Calculated properties

Formula	Case	Functional	Remark	Result
amorphous Al2O3 surface at a coverage of 7.2 OH per nm²	surface O atom (bonded to H and Al, and to Al of the adsorbate; 0.1 Å below the adsorbate-free surface's top heavy atom) beside intact adsorbed AlCl3, adsorbate coverage of 0.90 per nm²	PBEsol ΔSCF on r2SCAN+rVV10 geometries	its lab check passed, but had no case like this; one small patch, and a learned potential made the glass; the surface is metastable, as it has a lower form; a bond of the surface opens	O 1s XPS peak position on a binding-energy scale zeroed at the adsorbate-free surface's vacuum level and calibrated with one measured line 538.29 eV; O 1s core-level shift with respect to the substrate line 2.25 eV
amorphous SiO2 with 4.1 F atoms/nm²	O atom (in C4H12HfO4; bonded to C and Hf; one of 3 alike) of reacted Hf(OMe)4 (split into C3H9HfO3 (on O) and CH3O (on Si)), adsorbate coverage of 0.69 per nm²	PBEsol ΔSCF on r2SCAN+rVV10 geometries	its lab check passed, but had no case like this; one small patch, and a learned potential made the glass; the surface is metastable, as it has a lower form; other products may be lower	O 1s XPS peak position on a binding-energy scale zeroed at the adsorbate-free surface's vacuum level and calibrated with one measured line 536.95 eV; O 1s core-level shift with respect to the substrate line -1.83 eV
Si(100)-(2×1) with every dimer capped by one OH and one H, the OH groups aligned on one side of the row	surface O atom (bonded to Si, and to Si of the adsorbate; level with the adsorbate-free surface's top heavy atom) beside the adsorbed product of the step O-H* + SiMe3(NMe2) → O-SiMe3* + HNMe2, adsorbate coverage of 0.85 per nm²	r2SCAN ΔSCF on r2SCAN+rVV10 geometries	its lab check passed, but had no case like this; the product may have lower forms	O 1s XPS peak position on a binding-energy scale zeroed at the adsorbate-free surface's vacuum level and calibrated with one measured line 535.75 eV
clean monoclinic HfO2(001) slab	surface O atom (bonded to H and 2 Hf; donating an H bond to F; 0.1 Å above the adsorbate-free surface's top heavy atom) beside reacted HF (split into F (on Hf) and H (on O)), adsorbate coverage of 0.95 per nm²	PBEsol ΔSCF on r2SCAN+rVV10 geometries	its lab check passed, but had no case like this; the surface is metastable, as it has a lower form; other products may be lower	O 1s XPS peak position on a binding-energy scale zeroed at the adsorbate-free surface's vacuum level and calibrated with one measured line 537.53 eV; O 1s core-level shift with respect to the substrate line 1.34 eV
Ru(0001), with a quarter layer of O in hcp hollows (2×2)	O atom (bonded to 2 H, and to Ru of the surface) of intact adsorbed H2O, coverage 0.99 per nm²	r2SCAN ΔSCF on r2SCAN+rVV10 geometries	-	EB(O 1s) (EF = 0, calibrated to one experimental line) 533.67 eV
clean Ir(111) surface	O atom (in C6H5CoO; bonded to C) of the adsorbed product of the step CoCp(CO)2 → Co(C5H5)(CO)* + CO*, adsorbate coverage of 0.98 per nm²	r2SCAN ΔSCF on r2SCAN+rVV10 geometries	its lab check passed, but had no case like this; the product may have lower forms	EB(O 1s) (EF = 0, calibrated to one experimental line) 530.95 eV
hydroxylated (-111) face of monoclinic-phase ZrO2 bearing 4.5 bridging OH groups per square nanometer	O atom (in C6H18N3O3Zr; bonded to C and O) of the adsorbed product of the step O-Zr(NMe2)3* + O3 → O-Zr(NMe2)2(NMeCH2-OOOH)* (earlier: Zr(NMe2)4 binds at O-H and loses NMe2 as HNMe2), adsorbate coverage of 0.75 per nm²	r2SCAN ΔSCF on r2SCAN+rVV10 geometries	its lab check passed, but had no case like this; the product may have lower forms; less sure, as electrons probably drifted into a level that the hole pulls down	O 1s XPS peak position on a binding-energy scale zeroed at the adsorbate-free surface's vacuum level and calibrated with one measured line 538.17 eV; O 1s core-level shift with respect to the substrate line 3.51 eV; O 1s final-state shift vs. the substrate line 0.53 eV
non-crystalline HfO2 confined between the (001) faces of two TiN electrodes	O atom (bonded to 2 Hf at 1.99 to 2.11 Å and 1 Ti at 2.11 Å; 2.1 Å into the amorphous HfO2 from the electrode's outer plane) in a stack	LAK ΔSCF on r2SCAN geometries	atoms' shifts narrowly missed their lab check; one small model of the interface; the stack has a lower, rebuilt form; the oxide's binding energies are probably too high	EB(O 1s) relative to EF, calibrated to one measured peak 530.76 eV